First-principles data

[PBEsol] VMoN2 (space group P4/mmm), at 6 GPa (remark: doubtful): average vF = 4.013 10⁵ m/s, highest spin magnetic moment among all atomic sites = 0.357 μB
[PBE] CsCl-type CaPd (remark: doubtful): average vF = 4.828 10⁵ m/s
[LDA] hcp germanium (remark: doubtful): average vF = 14.56 10⁵ m/s, energy relative to the Pm-3m phase = 89.72 meV per atom
[PBE] WC (space group P63mc), on the lattice of WN: average vF = 3.734 10⁵ m/s, C11 = 450.3 GPa, C12 = 228.9 GPa, C13 = 235.5 GPa, C33 = 637.3 GPa, C44 = -8.62 GPa
[r2SCAN] GePbCSn (space group P3m1): average vF = 3.880 10⁵ m/s
[vdW-DF-cx] ZrBr (space group R-3m), +1.6% biaxial strain in the (0001) plane: average vF = 1.656 10⁵ m/s, E(ε) − E(0) = 5.632 meV per atom, mean in-plane stress σ∥ (positive = tensile) = 2.288 GPa
[PBEsol] GaAlNSb (space group P3m1) (remark: doubtful): average vF = 7.885 10⁵ m/s
[PBE+D3] GaAlNAs (space group P3m1), (0001)-plane biaxial strain: -3%, cell clamped out of plane: average vF = 3.912 10⁵ m/s, E(ε) − E(0) = 20.87 meV per atom, mean in-plane stress σ∥ (positive = tensile) = -7.054 GPa
[PBE] niobium monoarsenide (space group P63mc): average vF = 1.822 10⁵ m/s
[PBEsol] simple cubic elemental antimony: average vF = 16.21 10⁵ m/s, shear modulus (VRH average) = 23.71 GPa, isotropic Young's modulus in the Voigt–Reuss–Hill (VRH) scheme = 63.41 GPa, C11 = 158.6 GPa, C12 = 18.07 GPa, C44 = 9.05 GPa [expt.: Sb (R-3m): shear modulus = 19.8 GPa; Sb (rhombohedral, R-3m): Young's modulus = 78 GPa]
[PBE] ZrAl2Sn (space group Pmm2) (remark: doubtful): average vF = 4.806 10⁵ m/s
[LDA] HfTiGe2 (space group Cmmm), on the lattice of HfTiSi2 (remark: doubtful): average vF = 4.263 10⁵ m/s